Simulation summary

- polar Pca2₁ phase of Hf<sub>0.5</sub>Zr<sub>0.5</sub>O<sub>2</sub> with 6.25 cat.% La and compensating vacancies on 1.56% of O sites, clamped to the polar phase's (001) plane at +2% biaxial strain, in its own lowest orientation, one quasi-random Hf15Zr15La2O63 cell: DFT-LDA (remark: not checked against measurements) energy relative to the polar o-phase (Pca2_1) film -13.8 meV per formula unit
- tetragonal P42/nmc HfO<sub>2</sub> with Mg substituting 3.12% of the cation sites and charge-compensating vacancies on 1.56% of the O sites, clamped to the polar phase's (001) plane at -1% biaxial strain, in its own lowest orientation, one quasi-random Hf31MgO63 cell: r2SCAN+rVV10 (remark: this method missed its lab check; the tetragonal cell is distorted, and is tetragonal only on average) energy relative to the polar o-phase (Pca2_1) film 57.0 meV per formula unit
- tetragonal (P42/nmc) ZrO2 with Gd on 6.25% of the cation sites and compensating vacancies on 1.56% of the O sites, clamped to the polar phase's (001) plane at +1% biaxial strain, in its own lowest orientation, one quasi-random Zr30Gd2O63 cell: r2SCAN meta-GGA (remark: the same calculation in r2SCAN+rVV10 missed its lab check; the tetragonal cell has distorted in this method) energy relative to the polar o-phase (Pca2_1) film 12.8 meV per formula unit
- monoclinic (P21/c) ZrO2 with Ce on 6.25% of the cation sites, clamped to the polar phase's (001) plane at -1% biaxial strain, in its own lowest orientation, one quasi-random Zr30Ce2O64 cell: HSE06 on r2SCAN+rVV10 geometries (remark: not checked against measurements) energy relative to the polar o-phase (Pca2_1) film -37.7 meV per formula unit
- polar orthorhombic (Pca21) HfO2, clamped to the polar phase's (111) plane at -3% biaxial strain, in its own lowest orientation: DFT (PBEsol) (remark: not checked against measurements) energy relative to the polar o-phase (Pca2_1) film -0.8 meV per formula unit
- P21/c phase of Hf<sub>0.5</sub>Zr<sub>0.5</sub>O<sub>2</sub>, clamped to the polar phase's (001) plane at -3% biaxial strain, in its own lowest orientation, one quasi-random Hf16Zr16O64 cell: r2SCAN+rVV10 (remark: not checked against measurements) energy relative to the polar o-phase (Pca2_1) film -32.4 meV per formula unit
- vacancy-compensated Ca-doped HfO<sub>2</sub> in the antipolar Pbca structure, 3.12% Ca on cation sites, 1.56% V_O on O sites, clamped to the polar phase's (001) plane at -3% biaxial strain, in its own lowest orientation, one quasi-random Hf31CaO63 cell: DFT-LDA (remark: not checked against measurements) energy relative to the polar o-phase (Pca2_1) film -91.4 meV per formula unit
- antipolar orthorhombic (Pbca) Hf0.5Zr0.5O2 with Ce on 6.25% of the cation sites, clamped to the polar phase's (001) plane at -2% biaxial strain, in its own lowest orientation, one quasi-random Hf15Zr15Ce2O64 cell: r2SCAN meta-GGA (remark: not checked against measurements) energy relative to the polar o-phase (Pca2_1) film -37.1 meV per formula unit
- antipolar orthorhombic (Pbca) Hf0.5Zr0.5O2 with Ge on 6.25% of the cation sites, clamped to the polar phase's (111) plane at +2% biaxial strain, in its own lowest orientation, one quasi-random Hf15Zr15Ge2O64 cell: HSE06 on r2SCAN+rVV10 geometries (remark: not checked against measurements) energy relative to the polar o-phase (Pca2_1) film 49.4 meV per formula unit
- tetragonal polymorph of ZrO<sub>2</sub> (P42/nmc), clamped to the polar phase's (001) plane at +1% biaxial strain, in its own lowest orientation: r2SCAN+rVV10 (remark: this method missed its lab check) energy relative to the polar o-phase (Pca2_1) film 36.4 meV per formula unit
- monoclinic P21/c Hf<sub>0.5</sub>Zr<sub>0.5</sub>O<sub>2</sub> with 6.25% cation-site Ga doping and 1.56% of O sites vacant for charge compensation, clamped to the polar phase's (001) plane at -2% biaxial strain, in its own lowest orientation, one quasi-random Hf15Zr15Ga2O63 cell: r2SCAN meta-GGA (remark: not checked against measurements) energy relative to the polar o-phase (Pca2_1) film -41.3 meV per formula unit
- Ge-substituted ZrO<sub>2</sub> with the tetragonal P42/nmc structure and an Ge cation fraction of 6.25%, clamped to the polar phase's (001) plane at -3% biaxial strain, in its own lowest orientation, one quasi-random Zr30Ge2O64 cell: DFT (PBEsol) (remark: the same calculation in r2SCAN+rVV10 missed its lab check) energy relative to the polar o-phase (Pca2_1) film -44.0 meV per formula unit
- vacancy-compensated Sr-doped HfO<sub>2</sub> in the antipolar Pbca structure, 3.12% Sr on cation sites, 1.56% V_O on O sites, clamped to the polar phase's (001) plane at -3% biaxial strain, in its own lowest orientation, one quasi-random Hf31SrO63 cell: DFT (PBEsol) (remark: not checked against measurements) energy relative to the polar o-phase (Pca2_1) film -86.5 meV per formula unit
- tetragonal P42/nmc ZrO<sub>2</sub> with Sr substituting 3.12% of the cation sites and charge-compensating vacancies on 1.56% of the O sites, clamped to the polar phase's (111) plane at +2% biaxial strain, in its own lowest orientation, one quasi-random Zr31SrO63 cell: r2SCAN+rVV10 (remark: this method missed its lab check; the tetragonal cell is distorted, and is tetragonal only on average) energy relative to the polar o-phase (Pca2_1) film 4.4 meV per formula unit
- polar Pca2₁ phase of Hf<sub>0.5</sub>Zr<sub>0.5</sub>O<sub>2</sub> with 6.25 cat.% Gd and compensating vacancies on 1.56% of O sites, clamped to the polar phase's (111) plane at -1% biaxial strain, in its own lowest orientation, one quasi-random Hf15Zr15Gd2O63 cell: r2SCAN meta-GGA (remark: not checked against measurements) energy relative to the polar o-phase (Pca2_1) film 0.0 meV per formula unit
- monoclinic P21/c ZrO<sub>2</sub> with 3.12% cation-site Mg doping and 1.56% of O sites vacant for charge compensation, clamped to the polar phase's (001) plane at -1% biaxial strain, in its own lowest orientation, one quasi-random Zr31MgO63 cell: r2SCAN meta-GGA (remark: not checked against measurements) energy relative to the polar o-phase (Pca2_1) film -39.0 meV per formula unit
- monoclinic P21/c HfO<sub>2</sub> with 6.25% cation-site Al doping and 1.56% of O sites vacant for charge compensation, clamped to the polar phase's (111) plane at -1% biaxial strain, in its own lowest orientation, one quasi-random Hf30Al2O63 cell: r2SCAN+rVV10 (remark: not checked against measurements; the monoclinic phase is strongly distorted) energy relative to the polar o-phase (Pca2_1) film 1.4 meV per formula unit
- antipolar orthorhombic (Pbca) HfO2 with Ce on 6.25% of the cation sites, clamped to the polar phase's (001) plane at +2% biaxial strain, in its own lowest orientation, one quasi-random Hf30Ce2O64 cell: r2SCAN meta-GGA (remark: not checked against measurements) energy relative to the polar o-phase (Pca2_1) film -13.9 meV per formula unit
- HfO<sub>2</sub>:Ti (Pca2₁, Ti on 6.25% of cation sites), clamped to the polar phase's (111) plane at 0% biaxial strain, in its own lowest orientation, one quasi-random Hf30Ti2O64 cell: r2SCAN+rVV10 (remark: not checked against measurements) energy relative to the polar o-phase (Pca2_1) film 0.0 meV per formula unit
- Hf<sub>0.5</sub>Zr<sub>0.5</sub>O<sub>2</sub>:Ti (Pca2₁, Ti on 6.25% of cation sites), clamped to the polar phase's (111) plane at 0% biaxial strain, in its own lowest orientation, one quasi-random Hf15Zr15Ti2O64 cell: r2SCAN+rVV10 (remark: not checked against measurements) energy relative to the polar o-phase (Pca2_1) film 0.0 meV per formula unit
- vacancy-compensated Ca-doped ZrO<sub>2</sub> in the antipolar Pbca structure, 3.12% Ca on cation sites, 1.56% V_O on O sites, clamped to the polar phase's (001) plane at -1% biaxial strain, in its own lowest orientation, one quasi-random Zr31CaO63 cell: r2SCAN+rVV10 (remark: not checked against measurements) energy relative to the polar o-phase (Pca2_1) film -17.0 meV per formula unit
- polar Pca2₁ phase of ZrO<sub>2</sub> with 6.25 cat.% Sc and compensating vacancies on 1.56% of O sites, clamped to the polar phase's (111) plane at +3% biaxial strain, in its own lowest orientation, one quasi-random Zr30Sc2O63 cell: HSE06 on r2SCAN+rVV10 geometries (remark: not checked against measurements; the polar phase is strongly distorted; the best-oriented polar phase is strongly distorted) energy relative to the polar o-phase (Pca2_1) film 0.0 meV per formula unit
- monoclinic P21/c Hf<sub>0.5</sub>Zr<sub>0.5</sub>O<sub>2</sub> with 3.12% cation-site Ca doping and 1.56% of O sites vacant for charge compensation, clamped to the polar phase's (001) plane at -1% biaxial strain, in its own lowest orientation, one quasi-random Zr16Hf15CaO63 cell: DFT (PBEsol) (remark: not checked against measurements) energy relative to the polar o-phase (Pca2_1) film -38.4 meV per formula unit
- polar orthorhombic (Pca21) Hf0.5Zr0.5O2 with Mg on 3.12% of the cation sites and compensating vacancies on 1.56% of the O sites, clamped to the polar phase's (001) plane at +2% biaxial strain, in its own lowest orientation, one quasi-random Zr16Hf15MgO63 cell: DFT-LDA (remark: not checked against measurements) energy relative to the polar o-phase (Pca2_1) film -13.3 meV per formula unit